Calculated properties

Formula & Symmetry & System & Theory & Distance of the gallium atom from its nominal lattice position [Å] \\
\hline
bromellite (beryllia) & - & Ga$_\text{Be}$ defect, charge +1 & r2SCAN & 0.02 \\
zinc blende indium(III) phosphide & F$\bar{4}$3m, cubic & Ga$_\text{In}$ defect, neutral & r2SCAN & 0.00 \\
rutile germanium oxide & - & Ga$_\text{Ge}$ defect, charge -1 & r2SCAN & 0.00 \\
zinc blende boron monophosphide & F$\bar{4}$3m, cubic & Ga$_\text{B}$ defect, neutral & r2SCAN & 0.00 \\
zinc blende GeSi & F$\bar{4}$3m, cubic & Ga$_\text{Ge}$ defect, ordered model, charge -1 & r2SCAN & 0.00 \\